Simulation summary

| Formula | Space group | Case | Method | Remark | Result |
|---|---|---|---|---|---|
| HfZrGeSe₆ | P3m1, no. 156 | - | LAK | - | calculated band gap 0.0 eV |
| PbSi5Ge6 | C222 | - | OFR2 | - | calculated band gap 0.3 eV |
| Zr2TaVGe2 | Immm | - | HSE06 | - | elastic Debye temperature 402.8 K |
| IrRu₈ | I4/mmm, no. 139 | - | optB88-vdW | doubtful: it includes the strain energy of another functional's geometry | formation energy 0.1 eV per atom |
| MgPbSe₂ | P4/mmm, no. 123 | - | WC | - | formation energy -0.9 eV per atom |
| KTlBa₂Br₆ | R3, no. 146 | - | r²SCAN | doubtful: two programs disagree under PBEsol | hole mass (harmonic mean over directions) 8.020 m_e |
| LaHfP₂ | R3̄m, no. 166 | - | PET-MAD-S 1.6 (machine-learned potential) | without LO-TO splitting | highest zone-center phonon frequency 330 cm⁻¹ |
| SrMg₂Hg₂ | I4/mmm, no. 139 | +2.4% (100) biaxial strain | r²SCAN | - | lattice constant c 13.11 Å; density 6.819 g/cm³; mean distance to the nearest neighbour 2.992 Å; shortest distance from Sr to its first shell of neighbours 3.488 Å; longest distance from Sr to its first shell of neighbours 4.088 Å |
| Ru2Ni3PtAl6 | P4/mmm | - | BLYP | doubtful: it includes the strain energy of another functional's geometry | formation energy -0.7 eV per atom |
| Au₂BiSe | R3̄m, no. 166 | - | PBEsol | - | bulk modulus 96 GPa |
| AgScS₂ | P3m1, no. 156 | - | PBEsol | - | formation energy -1.3 eV per atom |
| MoGa | R-3m | - | PBEsol | - | density of states within about 0.2 eV of the Fermi level 0.642 states/eV per atom; mean Fermi velocity 5.707 10⁵ m/s; energy relative to the I41/amd structure -68.06 meV/atom |
| LaAu₄In₃ | P4/mmm, no. 123 | - | HISS | - | density of states within about 0.2 eV of the Fermi level 0.389 states/eV per atom |
| Hf₃ZrCN₂ | R3m, no. 160 | +4.5% [112̄0] uniaxial strain | PBEsol | - | density of states within about 0.2 eV of the Fermi level 0.407 states/eV per atom; energy relative to the unstrained cell 19.81 meV/atom; uniaxial stress, positive in tension 12.32 GPa |
| Mg3Hg3S4Se2 | P3m1 | - | HSE06 | - | formation energy -0.9 eV per atom |
| Gd2S3-type Y2O3 | Pnma | - | TPSS | doubtful: it includes the strain energy of another functional's geometry | energy relative to the Ia-3 structure 89.63 meV/atom |
| ordered In₀.₅Al₀.₅Sb | Cm, no. 8 | - | PBEsol | - | volume 25 Å³ per atom |
| TmZnSn | P6₃/mmc, no. 194 | - | PBEsol | - | volume 22 Å³ per atom |
| Hf₂InP | P6₃/mmc, no. 194 | - | SCAN | - | density of states within about 0.2 eV of the Fermi level 0.285 states/eV per atom |
| HfPd₃Te₂Se₆ | P1, no. 1 | - | PET-OMAD-S (machine-learned potential) | - | lowest optical phonon at the zone centre (negative if imaginary) 28.51 cm⁻¹ |
| Ba₆Re₂N₆O | R3̄, no. 148 | +1.6% (0001) biaxial strain | PBEsol | doubtful | net magnetic moment 0.1 μB per atom |
| WTi₂O₆ | C2, no. 5 | - | LDA | - | net magnetic moment 0.0 μB per atom |
| monoclinic barium bismuthate | C2/m, no. 12 | (001) in-plane biaxial strain of +3%, no out-of-plane cell relaxation | PET-OMAD-S (machine-learned potential) | - | energy relative to the unstrained cell 20.75 meV/atom; mean in-plane stress, positive in tension 6.329 GPa |
| Sn₂Te₃ | P1, no. 1 | +1% (001) biaxial strain | SOGGA | - | calculated smallest direct gap 0.531 eV |
| Zr₃PtNiAgAl₃ | P6̄2m, no. 189 | - | r²SCAN | - | density 7.567 g/cm³; mean distance to the nearest neighbour 2.630 Å; lattice constant a 6.949 Å; lattice constant c 7.516 Å |
| CaN₆ | Fddd, no. 70 | - | r²SCAN | - | volume 13 Å³ per atom |
| ScInO₃ | R3̄, no. 148 | - | AM05 | - | calculated band gap 3.0 eV |
| ordered Sr₀.₂₅Ca₀.₇₅HfSb₂ | R3̄m, no. 166 | under 2 GPa | HSE06 | - | calculated band gap 0.0 eV |
| ordered Cs₀.₅Rb₀.₅MgSb₀.₇₅As₀.₂₅ | I4mm, no. 107 | with the lattice vectors of Cs₂K₂Mg₄Sb₃As | PET-OMAD-S (machine-learned potential) | - | bulk modulus 23 GPa |
| Y₃TaCo₈ | R3m, no. 160 | - | r²SCAN | doubtful | volume 15 Å³ per atom |
| Rb2TiWN4 | I-4 | +1% biaxial strain in the (001) plane | HSE06 | - | lattice constant a 5.982 Å; lattice constant c 8.429 Å; density 5.050 g/cm³; mean distance to the nearest neighbour 2.186 Å; shortest distance from W to its first shell of neighbours 1.853 Å; longest distance from W to its first shell of neighbours 1.853 Å |
| C18H4Cl4N4S4 | P-1 | at 2 GPa | TASK | - | hole mass (harmonic mean over directions) 0.980 m_e |